Computed values

[r2SCAN] Ta2Co3 in Fdd2: real part of the dielectric function at 633 nm = -0.54, ε″(633 nm) = 35
[r2SCAN] CeRh in Cmcm: volume per atom = 21.6 Å³ per atom
[r2SCAN] CaZn9Al2 in I4_1/amd: ε2 at 3 eV excluding the intraband (Drude) term = 14, ε2 at 5 eV excluding the intraband (Drude) term = 3.2
[r2SCAN] SrCa2Zn6 in P6/mmm: average Bader volume of Sr = 19.5 Å3, average Bader volume of Ca = 15.1 Å3, average Bader volume of Zn = 25.7 Å3
[r2SCAN] Fe6AlB2 in Immm: nearest-neighbour B–B distance = 1.73 Å, nearest-neighbour bond length d(Fe–B) = 2.11 Å, nearest-neighbour bond length d(Fe–Al) = 2.42 Å
[r2SCAN+rVV10] RbPtUTe3 in Cmcm: average Bader volume of Rb = 27.9 Å3, average Bader volume of Pt = 25.3 Å3, average Bader volume of U = 21.4 Å3, average Bader volume of Te = 39.1 Å3
[r2SCAN+rVV10 shifted to the HSE06 gap] CsNaSn2Br6 in R3: static index of refraction (electronic only) = 2.10, optical dielectric constant = 4.41, refractive index n (λ = 589 nm) = 2.31, optical anisotropy Δn in the long-wavelength limit = 0.023, double refraction for 589 nm light = 0.041, direct-transition absorption onset at α = 1 × 10⁴ cm⁻¹ = 2.43 eV
[r2SCAN] Pt4CuSn in C2/m: elastic stiffness constant C44 = 76.8 GPa, elastic stiffness constant C55 = 58.0 GPa, elastic stiffness constant C66 = 68.1 GPa, elastic stiffness constant C15 = 34.7 GPa, elastic stiffness constant C25 = -27.8 GPa, elastic stiffness constant C35 = 25.6 GPa
[r2SCAN] Y2RhAgGa4 in Amm2: ε2 at 0.5 eV excluding the intraband (Drude) term = 43, ε2 at 0.75 eV excluding the intraband (Drude) term = 30, ε2 at 1 eV excluding the intraband (Drude) term = 31, ε2 at 1.25 eV excluding the intraband (Drude) term = 28, ε2 at 1.5 eV excluding the intraband (Drude) term = 23, ε2 at 2 eV excluding the intraband (Drude) term = 19
[r2SCAN] Zr2AgZn in P4mm: CIELAB lightness L* = 82, redness (a*) = 1, b* = -2, colour coordinate C* (CIELAB) = 2
[r2SCAN] Ca5Mg2 in R-3m: shear modulus G = 11.9 GPa, Young's modulus of elasticity = 30.1 GPa, transverse contraction ratio = 0.27, density = 1.64 g/cm³, bulk modulus (K) = 21.6 GPa, A^U = 3.0
[r2SCAN+rVV10] KNa5Br6 in C2/m: m*h (∥ [101]) = 2.2 m0, m*h (∥ [10−1]) = 2.8 m0, effective mass of holes in the b direction = 3.3 m0
[r2SCAN] LaPt2Si2 in P4/nmm: N(EF) with SOC = 0.48 per eV per atom, cohesive energy Ec including the spin-orbit interaction = 5.87 eV/atom
[r2SCAN] Ti4IrS8 in C2/m: formation energy = -1.38 eV/atom
[r2SCAN] CsRuInH6 in P312: nearest-neighbour bond length d(Ru–H) = 1.68 Å, nearest-neighbour bond length d(In–H) = 2.17 Å, nearest-neighbour bond length d(Cs–H) = 2.82 Å
[r2SCAN] BaRh3Si6 in Cmcm: nearest-neighbour bond length d(Rh–Si) = 2.24 Å, nearest-neighbour Si–Si distance = 2.42 Å, nearest-neighbour bond length d(Ba–Si) = 3.20 Å
[r2SCAN] Ta5B2P in I4/mcm: unscreened plasma frequency = 3.48 eV, vF,rms = 5.99 ×10⁵ m/s, ρλ = 25.8 ×10⁻¹⁶ Ω m², minimum plasma frequency = 3.44 eV, highest plasma frequency ωp in any direction = 3.58 eV, ρλ product along the best axis = 23.6 ×10⁻¹⁶ Ω m²
[r2SCAN+U] Ca2TiTaO6 in P2_1/m: bulk modulus K = 170 GPa
[HSE06] BaCuAsF in P4/nmm: calculated VBM–CBM gap = 0.00 eV
[r2SCAN] CaSc2MgAu4 in R-3m: Vzz at the Ca nucleus = -1.25 ×10²¹ V/m², Ca quadrupolar asymmetry parameter ηQ = 0.00, Ca NQCC (absolute value) = 1.23 MHz, maximum calcium nuclear quadrupole resonance (NQR) frequency = 0.264 MHz, Vzz at the Sc nucleus = 2.24 ×10²¹ V/m², Sc quadrupolar asymmetry parameter ηQ = 0.00
[r2SCAN] La3TiAs5 in P6_3/mcm: real part of the dielectric function at 633 nm = 7.1, ε″(633 nm) = 17
[r2SCAN+U+rVV10] NiSnBr6 in P-31c: electron effective mass = 1.60 m0
[r2SCAN+rVV10 shifted to the HSE06 gap] Bi(HF)(BF4)2F in P2_1/m: n (E ∥ a, λ = 589 nm) = 1.50, index of refraction along b at a wavelength of 589 nm = 1.51, refractive index along c* at a wavelength of 589 nm = 1.51
[r2SCAN] SrRh3BAs in Cmcm: average Bader volume of Sr = 17.5 Å3, average Bader volume of Rh = 19.6 Å3, average Bader volume of B = 7.4 Å3, average Bader volume of As = 18.7 Å3
[r2SCAN] Cs2LiVO4 in Cmc2_1: splitting of the top two valence bands = 0.00 eV
[GW (G₀W₀@r2SCAN)] HgAsP in P3m1: calculated VBM–CBM gap = 1.00 eV
[r2SCAN] Y2Cu2Ag in P4/mbm: ε2 at 0.5 eV excluding the intraband (Drude) term = 90, ε2 at 0.75 eV excluding the intraband (Drude) term = 45, ε2 at 1 eV excluding the intraband (Drude) term = 29, ε2 at 1.25 eV excluding the intraband (Drude) term = 24, ε2 at 1.5 eV excluding the intraband (Drude) term = 18, ε2 at 2 eV excluding the intraband (Drude) term = 9.7
[r2SCAN] Li4RhOsO6 in C2: formation energy = -1.69 eV/atom
[r2SCAN+U+rVV10] KLiVCl6 in C2: calculated VBM–CBM gap = 1.03 eV
[r2SCAN] ZrPdP in P-62m: D(EF) = 0.68 per eV per atom
[r2SCAN+rVV10] Cs5AgSb2 in R-3m: per-atom electron population of the occupied Cs(5p) states = 6.0, occupied Cs 5p band center relative to the valence band maximum = -9.99 eV, per-atom electron population of the occupied Ag(4d) states = 9.9, occupied Ag 4d band center relative to the valence band maximum = -4.12 eV, per-atom electron population of the occupied Sb(5s) states = 1.8, occupied Sb 5s band center relative to the valence band maximum = -7.76 eV
[r2SCAN+U] Cs3Ba2PuO6 in C2/m: distance to the convex hull = 0.0 meV/atom, density = 6.45 g/cm³